DFT results

Within r²SCAN with HSE06 band edges, vanadium incorporated on the Ga sublattice in α-gallium sesquioxide (remark: less sure for a partly filled d or f shell; the host's gap may be too narrow; this method missed its lab check) is found to have a (2+/+) thermodynamic transition level above the valence band edge of 2.25 eV, a (2+/+) thermodynamic transition level below the conduction band edge of 2.38 eV, a (+/0) thermodynamic transition level above the valence band edge of 3.00 eV and a (+/0) thermodynamic transition level below the conduction band edge of 1.64 eV.

wurtzite AlN:Mg,Hf (25 cation% Mg, 25 cation% Hf, substituted as whole cation columns along c) (stress-free Al₂₄Mg₁₂Hf₁₂N₄₈ supercell, coherent polarization reversal via the layered hexagonal structure) was studied in r2SCAN (remark: not checked against measurements), where its energy barrier for polarization reversal equals 60.5 meV per formula unit, its energy offset of the reversed-polarization state from the starting state, without dopant migration equals -1.5 meV per formula unit and its spontaneous polarization Ps (half the switched charge along c) equals 93.7 μC cm⁻².

Within rev-vdW-DF2, the reaction MoH2Cp2* → MoH2(Cp)* + (Cp)* on Si-terminated tetragonal MoSi2(112) precovered with 6.1 Cl per nm² (surface cell area 1.65 nm²) (remark: this method missed its lab check on clean surfaces' barriers; the surface itself rearranges; includes a transfer of charge that depends on the cell, and is probably overstated; the layer rearranges into a higher form than its reference, and a lower one may exist; the search may have missed a lower arrangement of the layer; may include a further rebuilding of the surface; DFT didn't follow the whole path) is found to have a transition-state energy relative to the adsorbed reactant of 2.75 eV.

Within HSE06, interstitial C in rhombohedral Bi2Te3 in R-3m (remark: a lower state may be missing; spin-orbit coupling matters here, and is left out; this method missed its lab check) is found to have a (2+/2-) thermodynamic transition level above the valence band edge of 0.38 eV.

Within r2SCAN, an O atom (bonded to 1 Ga and 3 Zn at 1.84 to 2.32 Å) in amorphous gallium zinc oxide with an atomic Ga:Zn ratio of 1:5 (melt-quench model no. 3, without defects) (remark: such values missed their lab check; a learned potential made the glass) is found to have a C_Q (e²qQ/h) of ¹⁷O of 4.27 MHz and an EFG asymmetry parameter η of 0.44.

Within DD-PBE0 on HSE06 geometries, the Al-B pair (Al_Mg–B_Mg) in magnesium monoxide (MgO) in Fm3̄m (charge +1, spin 1/2, about Cs symmetry, nucleus: O with 1 Al at 1.91 Å and 4 Mg at 1.99 to 2.17 Å, 2.76 Å from the atom with the most spin, mean of 2 alike) is found to have an isotropic ¹⁷O hyperfine constant A_iso of -41.2 MHz, a ¹⁷O dipolar hyperfine coupling T (A∥ = a_iso + 2T) of -4.50 MHz and a spin density integrated over the atom's Voronoi cell of 0.041 electrons.

Within r2SCAN, an O atom (bonded to 1 In, 1 Ga and 1 Zn; 2.75 Å from the defect) at an O vacancy holding one H (charge -1; as H on metal; the missing O was bonded to 1 In, 1 Ga and 1 Zn; nearest metals Ga at 1.6 Å, In at 1.9 Å, Zn at 1.9 Å, Ga at 3.2 Å and In at 3.5 Å) in amorphous InGaZnO4 (cooled at 3 K/ps) (remark: such values missed their lab check; a learned potential made the glass; metals trap two of the electrons, and in HSE06 such forms are almost never as stable as charge +1; includes a lasting rearrangement of the glass) is found to have a C_Q (e²qQ/h) of ¹⁷O of 4.52 MHz and an EFG asymmetry parameter η of 0.72.

Within r2SCAN, a Ga atom (bonded to 5 O; 3.83 Å from the defect) at interstitial H (charge +1; as a hydroxyl; nearest metals Ga at 2.5 Å, In at 2.6 Å, Ga at 2.7 Å, Ga at 2.8 Å and In at 3.2 Å) in amorphous indium gallium oxide with an atomic In:Ga ratio of 1:2 (remark: such values missed their lab check; a learned potential made the glass) is found to have a ⁷¹Ga quadrupolar coupling constant C_Q of -12.8 MHz and an EFG asymmetry parameter η of 0.68.

Ga on Sb's site in orthorhombic Sb2Se3 in Pnma (on the 4c site with 5 Se neighbours at a mean 2.84 Å) was studied in HSE06 (remark: a charge may not be stable; a lower state may be missing), where its (0/2-) thermodynamic transition level below the conduction band edge equals 0.17 eV.

Within r2SCAN, Ge incorporated on the La sublattice in hexagonal lanthanum sesquioxide in P3̄m1 (charge -3, atom: Ge with 2 O at 2.00 to 2.09 Å and 2 La at 3.15 to 3.24 Å, part of the defect) is found to have a Ge Bader charge q (ground state) of 0.23 e.

An O atom (bonded to 2 Ga and 1 Zn; 3.41 Å from the defect) at an O vacancy (charge +2; the missing O was bonded to 1 Ga and 2 Zn; nearest metals Zn at 2.4 Å, Zn at 2.5 Å, Ga at 3.0 Å, Zn at 3.1 Å and Ga at 3.3 Å) in amorphous indium gallium zinc oxide with an atomic ratio of In:Ga:Zn = 1:1:2 was studied in r2SCAN (remark: not checked against measurements; a learned potential made the glass; without the cell's charged background, about 0.2 eV higher per unit of positive charge; with the core hole its sign may differ), where its initial-state O 1s core-level binding energy shift relative to the O average in the defect-free film equals 0.15 eV and its O 1s BE shift (initial state only, same atom, defective minus pristine) equals -0.04 eV.

a near-interface Ge dangling bond backed by three Ge, Al₂O₃ on Ge(001) (0.7 Å into the Ge from interface 1, the upper (001) face of Ge against Al2O3, total charge 0, reaction: Ge-H → H in one of that atom's back bonds) was studied in HSE06 (remark: one path at one site in one model; a route with other bond changes is lower; not checked against measurements), where its Ea (forward) equals 1.09 eV and its reverse reaction barrier equals 0.53 eV.

Within r²SCAN+rVV10, the reaction Si-Si + HBr → Si-Br + H-Si of one molecule with one Si-Si bond in amorphous SiO_x network with stoichiometry x = 1.75 (represented by Si₄₀O₇₀) (one 2.3 Å bond picked to give a low product, attacked Si with 3 O + 1 Si and leaving Si with 3 O + 1 Si at 110°/110°/111° to the bond) (remark: the glass is a bond-switching model) is found to have a zero-point energy correction to the pre-reaction complex energy (relative to the free gas and the empty glass) of 0.07 eV and a ΔE_ZPE for the reaction (starting from the free gas and the empty glass) of 0.13 eV.

The band of the O-H stretch of OH bonded to three Y (2 modes per cell) at the reacting site before the step O-H* + MoO2Cl2 → O-MoO2Cl* + HCl on Y₂O₃(111) (bixbyite, hydroxylated, 3.1 bridging OH/nm²) (cell area 1.9 nm²) was studied in rev-vdW-DF2 (remark: such values missed their lab check in r2SCAN+rVV10), where its harmonic band position averaged over modes with intensities as weights equals 3687 cm-1.

Within r²SCAN+rVV10, a supported Ni_4 cluster on 1L PtSe₂ (1T polytype) (energetically preferred 3D or upright adsorption geometry) is found to have a minimum Ni–Ni distance within the cluster of 2.27 Å, a shortest interatomic distance to Se in the surface of 2.31 Å, a net Bader charge of the cluster of 0.84 e, a Hirshfeld-partitioned net spin moment on the supported cluster of 2.5 Bohr magnetons and a cluster adhesion energy referenced to the unrelaxed gas-phase cluster in its supported shape (positive means bound) of 4.74 eV.

Within rev-vdW-DF2, the band of the bend of OH bonded to Si (mixed with the Si-O stretch of OH bonded to Si; motion of the slab's own bonds; the 2nd highest in wavenumber of 3 such; one mode per cell) at the reacting site before the step Hf-O-H* + ZrCl4 → Hf-O-ZrCl3* + HCl (earlier: HfCl4 binds at O-H and loses Cl as HCl, then H2O replaces the grafted group's Cl with OH, releasing HCl (three times)) on α-cristobalite SiO₂(101) with a single-silanol density of 4.9 nm⁻² (cell area 1.6 nm²) (remark: not checked against measurements) is found to have an infrared intensity per cell for polarization perpendicular to the surface of 3.1 km/mol.

The etch step (*Ge)2(*GeH)GeH + Br(g) → (*Ge)2(*GeH)Ge• + HBr(g) (Br• taking H) on H-terminated Ge(100)-(2×1) (one H per dimer atom) (1.28 nm² surface cell) was studied in HSE06-D3(BJ)//r²SCAN+rVV10 (remark: not checked against measurements; a state is metallic, and so sensitive to the k-mesh; its electronic state is in doubt; the gas has taken charge in one state, which semilocal DFT tends to put too low; without the halogen atom's spin-orbit coupling), where its pre-reaction adsorption energy (negative = favorable) equals -1.17 eV.

interstitial B near the interface of Si4O5N2 on Si(001) (0.5 Å into the amorphous Si4O5N2 from interface 2, bonded to 1 O + 2 Si at charge +1, bonded to 1 N + 1 O + 1 Si at charge -1, Fermi level at the VBM of Si, against α-rhombohedral B) was studied in HSE06 (remark: one site in one model; not checked against measurements), where its E_form(q = 0) equals 2.59 eV.

Within r²SCAN+rVV10 with HSE06 band edges, Sb incorporated on the Ge sublattice in Ge₄SeS₃ in P1̄ (ordered alloy, 2i site 3-fold coordinated by S, average bond length 2.44 Å, elemental reservoirs) (remark: not checked against measurements) is found to have a ΔHf (EF = E_VBM + Eg/2) of 0.59 eV and an energetically most favorable charge state, Fermi level halfway between VBM and CBM of 1 e.

An O atom (bonded to 1 In and 2 Ga; 2.61 Å from the defect) at an O vacancy (charge 0; the missing O was bonded to 1 In and 2 Ga; nearest metals In at 1.6 Å, Ga at 1.7 Å, Ga at 2.2 Å, Zn at 3.4 Å and Zn at 3.5 Å) in amorphous indium gallium zinc oxide with an atomic ratio of In:Ga:Zn = 2:1:1 was studied in r2SCAN (remark: not checked against measurements; a learned potential made the glass; with the core hole its sign may differ), where its initial-state O 1s core-level binding energy shift relative to the O average in the defect-free film equals 0.56 eV and its O 1s BE shift (initial state only, same atom, defective minus pristine) equals 0.31 eV.

Within harmonic transition-state theory on RPBE//rev-vdW-DF2, the reaction Co(tmeda)Cl2* → Co(CH3N(CH3)CH2CHN(CH3)CH3)Cl2* + H* on Si-terminated CoSi2(111) precovered with 8.1 H per nm² (1.49 nm² cell, tmeda: tetramethylethylenediamine) (remark: the layer has a lower arrangement that the search missed; the barrier may be too low, as DFT didn't follow the whole path; may be too fast, as any rise to the separated fragments isn't counted) is found to have a log10 of the reactive sticking coefficient at 300 °C, neglecting site blocking by the layer of -15.8.

Within rev-vdW-DF2, the reaction Ti(CH3)* → Ti(CH2)* + H* on Si/Ti-terminated C54-TiSi2(131) (axes a < b < c) (remark: this method missed its lab check) is found to have a transition-state energy relative to the adsorbed reactant of 1.00 eV.

Within r²SCAN+rVV10, the band of the symmetric Ru-C stretch of CH bonded to two C and Ru (mixed with the skeletal bend at Ru bonded to five C and N; one mode per cell) at the reacting site after the step N-H* + Ru(EtCp)(dmpd) → N-Ru(EtCp)* + Hdmpd (dmpd = 2,4-dimethylpentadienyl) on β-Si₃N₄(0001) with 6.0 NH₂/nm² and 6.0 NH/nm² (cell area 1.5 nm²) (remark: the product may have lower forms; less sure, as it couples to atoms that were held) is found to have an assigned motion's contribution to the vibrational band of 31 %.

Si₂H₆* dissociation to 2 SiH₃* on Mo(321) pre-covered with 7.2 Cl atoms/nm² (surface cell area 1.11 nm²) was studied in r²SCAN+rVV10//rev-vdW-DF2 (remark: not checked against measurements; the layer rearranges into a higher form than its reference, and a lower one may exist; an adsorbed state may be short-lived; it may split as it lands), where its ΔE_rxn (species adsorbed separately) equals -3.03 eV.

SiHCl₃ adsorption on CoSi(100) terminated by both Co and Si, bearing 1.9 preadsorbed ethylcyclopentadienyl ligands per nm² (surface cell area 1.56 nm²) was studied in optB88-vdW//rev-vdW-DF2 (remark: the same calculation in rev-vdW-DF2 missed its lab check on clean surfaces; it may split as it lands; a pose with a barely broken bond is lower; an adsorbed state may be short-lived; the clean surface's cell may differ in width; it binds differently on the clean surface), where its change in adsorbate binding energy from the clean surface (positive = weakened, negative = strengthened) equals 0.45 eV.

Within r²SCAN+rVV10 on rescaled r²SCAN geometries, sulfur trapped by the tantalum vacancy in tantalum heminitride (Ta₂N) in P3̄1m (remark: not checked against measurements; the lowest interstitial has a host atom off its site, which may take a high barrier to reach; in the undisturbed crystal it would dissolve less, bind to vacancies more strongly and perhaps move faster) is found to have a log₁₀ cv for 50% S trapping at 100 °C (cv in vacancies per host atom) of -41.4, a log₁₀ cv for 50% S trapping at 400 °C (cv in vacancies per host atom) of -23.3 and a log₁₀ cv for 50% S trapping at 800 °C (cv in vacancies per host atom) of -14.9.

An In atom (bonded to 6 O at 2.13 to 2.47 Å) in amorphous indium zinc oxide with an atomic In:Zn ratio of 1:2 (melt-quench model no. 7, without defects) was studied in r2SCAN (remark: such values missed their lab check, which had only other elements; a learned potential made the glass), where its QCC C_Q for In-115 equals 231 MHz and its EFG asymmetry parameter η equals 0.37.

N-decorated O vacancy near the interface of amorphous Al₂O₃ on amorphous InGaZnO₄ (2.0 Å from interface 2 on the amorphous Al₂O₃ side) was studied in HSE06 (remark: one site in one model; the passivant doesn't stay bonded at the defect; includes a wider rearrangement of the stack; an unsure charge correction; its depth differs with its charge; this method missed its lab check), where its (+5/+4) charge transition level above the a-InGaZnO₄ VBM equals 1.05 eV and its (+4/+1) charge transition level above the a-InGaZnO₄ VBM equals 1.58 eV.

The Ca-vacancy pair (Ca_Al–V_O) in alpha-aluminum(III) oxide in R3̄c (charge 0, spin 1/2, about C1 symmetry, nucleus: Al with 5 O at 1.76 to 1.98 Å, 3.79 Å from the atom with the most spin) was studied in HSE06 (remark: the isotropic part lacks core polarization), where its smallest-magnitude principal value of the ²⁷Al hyperfine tensor equals 25.0 MHz, its aluminum-27 A-tensor principal value ranked second by magnitude equals 25.1 MHz and its largest-magnitude principal value of the ²⁷Al hyperfine tensor equals 40.2 MHz.

an extra Ag atom in amorphous Al3O3N (charge +1, mean over cells) was studied in DD-PBE0 on r²SCAN geometries (remark: not checked against measurements; a learned potential made the glass; a lower path may be missing), where its ΔE‡ for 10 Å migration from the lowest-energy site equals 2.47 eV.

Within r²SCAN with half a core hole, an O atom (neighbours Ga at 1.91 Å (which has 5 O), Zn at 2.08 Å (4 O), In at 2.16 Å (6 O), In at 2.17 Å (6 O)) in amorphous In-Ga-Zn oxide (In:Ga:Zn = 2:2:1) (defect-free, quenched sample 7, 1 eV broadening, energy scale calibrated to ZnO's measured peak) (remark: such values missed their lab check; a learned potential made the glass) is found to have an O K-edge onset energy (σ = 0.25 Mb) of 532.33 eV, an O K-edge XAS intensity-weighted average energy (IWAE, 528–548 eV) of 538.83 eV, an energy of the 1st of 2 peaks in the oxygen K-edge X-ray absorption spectrum of 535.0 eV and an O K-edge XAS peak position (peak 2 of 2) of 539.5 eV.

Within r²SCAN molecular dynamics, one impact of a neutral 5 eV Cl atom on initially clean Si(100)-p(2×2) buckled-dimer surface with F at a coverage of 13.5 × 10¹⁴ cm⁻² (normal incidence (θ = 0°), target point 0.1 Å from the highest Si atom, passing 1.30 Å from F 0.8 Å above the top and 1.50 Å from F 0.6 Å above the top, slab held at 0 K, depth below the uppermost host atom (negative values above it)) (remark: one trajectory, not a mean) is found to have a nearest-neighbor distance of the projectile at t = 1.3 fs of 3.29 Å, a nearest-neighbor distance of the projectile at t = 13.2 fs of 2.73 Å, a nearest-neighbor distance of the projectile at t = 25.1 fs of 2.27 Å, a nearest-neighbor distance of the projectile at t = 42.4 fs of 1.78 Å, a nearest-neighbor distance of the projectile at t = 44.7 fs of 1.74 Å and a nearest-neighbor distance of the projectile at t = 74.3 fs of 2.70 Å.